r²SCAN predicts that the calcium gallium aluminum oxide Ca2GaAlO5 (Ima2) (for T = 300 K) has a percentage ratio of third-order to harmonic forces under classical thermal sampling of 15, a four-phonon percentage of the total scattering rate of heat-carrying phonons of 8 and a percent of lattice heat conduction due to interband phonon tunneling of 14.
HSE06 + spin-orbit coupling gives holes in aluminate sodalite Cd4Al6O12Te (remark: The holes are so heavy that they may hop rather than move in bands, which the calculation assumes) a thermopower S with 1e+18 carriers/cm³ at room temperature of 795 μV/K, a thermopower S with 1e+19 carriers/cm³ at room temperature of 597 μV/K, a thermopower S with 1e+20 carriers/cm³ at room temperature of 398 μV/K and a thermopower S with 1e+21 carriers/cm³ at room temperature of 196 μV/K.
r2SCAN + spin-orbit coupling predicts that holes in AsSeI (P21/c) has a thermopower S with 1e+18 carriers/cm³ at 900 K of 751 μV/K, a thermopower S with 1e+19 carriers/cm³ at 900 K of 554 μV/K, a thermopower S with 1e+20 carriers/cm³ at 900 K of 356 μV/K and a thermopower S with 1e+21 carriers/cm³ at 900 K of 160 μV/K.
r²SCAN predicts that Bi2Cu2O2TeSe (P4mm) has a maximum longitudinal piezoelectric modulus e of 0.78 C/m², a maximum longitudinal piezoelectric coefficient d_33* of 7.8 pC/N, a maximum piezoelectric strain constant in shear of 12.0 pC/N, a magnitude of d_h of 7.7 pC/N, a largest longitudinal open-circuit electric field per unit uniaxial stress of 21.2 mV m/N and a largest electromechanical coupling k_t² of 1.7 %.